Calculated properties

optB86b-vdW gives a (100)-oriented surface of Ni2WTiSi2 in P2_1/m, #11 (12.1 Å thick film) (remark: doubtful: it includes the strain energy of another functional's geometry) an E_surf of 3.0 J/m².

PBEsol gives Sc2KRbAs2O in I4mm, #107 an atomic volume of 23 Å³/atom.

r2SCAN predicts that a (101)-oriented surface of In4AuRh in P4/mmm, #123 (3.7 Å thick film) has an E_surf of 0.7 J/m².

r2SCAN gives a (11-20)-oriented surface of AgPdLa2Ge2 in P-6m2, #187 (8.8 Å thick film) an E_surf of 1.2 J/m².

BEEF-vdW predicts that a (11-20)-oriented surface of HfLa2MgO6 in R-3, #148 (11.4 Å thick film) has an ionization potential (IP) of 6.1 eV.

HSE06 gives Au2SrBaAsP in C222_1, #20 a computed band-gap energy of 0.0 eV.

HSE06 gives neutral antisite Mo on the Ir sublattice (Mo_Ir) in IrMoSi in Pnma, #62 (24 atoms/cell) a mean density of states in a window of roughly ±0.4 eV centred on E_F of 0.442 states/eV per atom.

PBEsol predicts that neutral antisite U on the Mn sublattice (U_Mn) in MnUBa2O6 in Fm-3m, #225 (40-atom simulation cell, with respect to the elemental phases) has a formation energy of -3.3 eV.

r2SCAN gives BaS2O in Aea2, #41 a harmonic mean of the directional hole effective masses of 1.227 m0.

SevenNet-0 (machine-learned potential) gives Ag substituting for Ir (14-fold site) in RuIr2NiAl4 in P4mm (1 in 8) a substitutional energy of 1.6 eV.

PET-OMAD-S (machine-learned potential) predicts that neutral antisite Sr on the Pt sublattice (Sr_Pt) (4-fold site) in AuPt3Sr2As4 in P-4m2, #115 (40-atom simulation cell, with respect to the elemental phases) has a formation energy of -0.1 eV.

MS1 predicts that a neutral Sn vacancy defect (Vac_Sn) in SnAg3Mg3 in P6_3/m, #176 (28 atoms/cell) has a mean density of states in a window of roughly ±0.4 eV centred on E_F of 0.323 states/eV per atom.